First-principles data

[r2SCAN] ScCr2Ga4 [I4/mmm]: net magnetic moment μ = 0.20 Bohr magnetons per atom
[r2SCAN+rVV10] AuNiBi2(10-10) surface [P-3m1, trigonal], film 15.0 angstroms in thickness: surface energy σ = 0.78 J/m^2
[HSE06] Ti2Ru3BiAs [Cm, monoclinic]: calculated band gap Eg = 0.76 eV
[HSE06] Sc2TiSnN [P4/mmm, tetragonal]: elastic modulus C33 = 306.6 GPa, elastic modulus C44 = 73.09 GPa, Poisson's ratio (Voigt–Reuss–Hill average) = 0.264
[LDA] magnesium sulphate(110) surface [I41/amd, tetragonal], film 11.6 angstroms in thickness: calculated minimum direct band gap = 5.244 eV
[PET-OMat-S (machine-learned potential)] Ca4GeS5 [I4, tetragonal]: arithmetic mean of the Voigt and Reuss shear moduli = 35.55 GPa, Young's modulus E in the Hill approximation = 87.32 GPa, elastic modulus C11 = 115.5 GPa, elastic modulus C12 = 27.71 GPa, elastic modulus C13 = 20.06 GPa, elastic modulus C33 = 115.5 GPa
[PBEsol] La3Pt2NiZnSn2 [Amm2, orthorhombic]: bulk modulus B = 96 GPa
[HISS] Ni2Cu13 [P-1], (010) surface, 10.7 Å film (remark: doubtful: it includes the strain energy of another functional's geometry): surface energy σ = 1.63 J/m^2